Simulation summary

OFR2 run on Ca3AuAl3Si2 (P-62m) (remark: doubtful) finished: density of states within about 0.2 eV of the Fermi level = 0.179 states/eV per atom
rSCAN run on bct elemental tin (I4/mmm) finished: density of states within about 0.2 eV of the Fermi level = 0.524 states/eV per atom, mean Fermi velocity = 15.52 10⁵ m/s
GAM run on SrZrCu2Zn2 (P-3m1), using the SrZrPt2Zn2 cell parameters finished: density of states within about 0.2 eV of the Fermi level = 0.685 states/eV per atom
HSE06 run on Au5Al (P4/mmm), using the Pt5Al cell parameters finished: density of states within about 0.2 eV of the Fermi level = 0.212 states/eV per atom
PBEsol+SOC run on ScRh2Cu (P4/mmm) finished: density of states within about 0.2 eV of the Fermi level = 1.239 states/eV per atom
PBEsol run on Ru2Al7 (P-31m) (remark: doubtful) finished: density of states within about 0.2 eV of the Fermi level = 0.557 states/eV per atom
r²SCAN run on TiPtCu2 (I4/mmm) finished: density of states within about 0.2 eV of the Fermi level = 0.641 states/eV per atom, mean Fermi velocity = 3.286 10⁵ m/s, Drude plasma energy (mean over directions) = 4.562 eV, Drude plasma energy (in the basal plane) = 5.129 eV, Drude plasma energy (along c) = 3.132 eV, resistivity times mean free path, ρλ (mean over directions) = 10.26 10⁻¹⁶ Ω m²
r²SCAN-L run on TaB (tantalum monoboride) (Cmcm), +1.5% shear, axes [100] and [010] finished: density of states within about 0.2 eV of the Fermi level = 0.213 states/eV per atom, mean Fermi velocity = 6.387 10⁵ m/s, energy relative to the unstrained cell = 1.895 meV/atom, shear stress = 3.605 GPa
optB88-vdW run on Mo5Pt3 (Cmmm), using the Nb5Pt3 cell parameters finished: density of states within about 0.2 eV of the Fermi level = 1.096 states/eV per atom
LDA run on TaW2Ti (Imm2) finished: density of states within about 0.2 eV of the Fermi level = 0.883 states/eV per atom, mean Fermi velocity = 4.408 10⁵ m/s
PBEsol+SOC run on VS2 (vanadium(IV) sulfide) (R3m), ε_[1-100] = -1.2%, uniaxial finished: density of states within about 0.2 eV of the Fermi level = 0.608 states/eV per atom, largest spin moment on one atom = 0.667 μB, largest orbital moment on one atom, in size = 0.001 μB
optB86b-vdW run on Ba4PN (P2/m) finished: density of states within about 0.2 eV of the Fermi level = 0.646 states/eV per atom
HSE06 run on ScMo5 (C2/m), biaxial ε∥ = -0.75%, (001) plane finished: density of states within about 0.2 eV of the Fermi level = 0.542 states/eV per atom, energy relative to the unstrained cell = 2.355 meV/atom, mean in-plane stress, positive in tension = -3.209 GPa
PBEsol run on Cu2NiPbO4 (P2/m) (remark: not the ground state) finished: density of states within about 0.2 eV of the Fermi level = 0.205 states/eV per atom, spin polarisation near the Fermi level = 69.76 %, shear modulus (Hill average) = 33.70 GPa, Young's modulus (Hill average) = 92.62 GPa, largest spin moment on one atom = 1.444 μB, Poisson's ratio (Hill average) = 0.374
HSE06 run on ZrTi2NbN4 (R3m) finished: density of states within about 0.2 eV of the Fermi level = 0.332 states/eV per atom
PBEsol run on Sr2IrRhN2 (Pmmm) finished: density of states within about 0.2 eV of the Fermi level = 0.349 states/eV per atom, shear modulus (Hill average) = 54.52 GPa, Young's modulus (Hill average) = 141.1 GPa, Poisson's ratio (Hill average) = 0.294, longitudinal speed of sound in a polycrystal = 4.944 km/s, transverse speed of sound in a polycrystal = 2.671 km/s
PBEsol run on BaPtGa (P63/mmc) (remark: doubtful) finished: density of states within about 0.2 eV of the Fermi level = 0.652 states/eV per atom
r²SCAN+D4 run on B3GaSb4 (P3m1) finished: density of states within about 0.2 eV of the Fermi level = 0.118 states/eV per atom
r²SCAN run on LuZrPSe (R3m) finished: density of states within about 0.2 eV of the Fermi level = 0.281 states/eV per atom, mean Fermi velocity = 3.390 10⁵ m/s, Drude plasma energy (mean over directions) = 2.184 eV, Drude plasma energy (in the basal plane) = 2.461 eV, Drude plasma energy (along c) = 1.482 eV, resistivity times mean free path, ρλ (mean over directions) = 45.47 10⁻¹⁶ Ω m²
vdW-DF-cx run on ZrWTiN2 (Cc) finished: density of states within about 0.2 eV of the Fermi level = 0.314 states/eV per atom
LDA run on HfRuTiSi2 (I-4m2) finished: density of states within about 0.2 eV of the Fermi level = 0.555 states/eV per atom
LDA+SOC run on Au7Co (Fm-3m) (remark: not the ground state) finished: density of states within about 0.2 eV of the Fermi level = 1.072 states/eV per atom, largest spin moment on one atom = 1.616 μB, largest orbital moment on one atom, in size = 0.181 μB
r²SCAN+rVV10 run on Lu2PbCl2 (R-3m) finished: density of states within about 0.2 eV of the Fermi level = 0.134 states/eV per atom
r²SCAN run on HfTiMoZn (F-43m) finished: density of states within about 0.2 eV of the Fermi level = 0.880 states/eV per atom, mean Fermi velocity = 3.351 10⁵ m/s, Drude plasma energy (mean over directions) = 4.332 eV, resistivity times mean free path, ρλ (mean over directions) = 9.572 10⁻¹⁶ Ω m²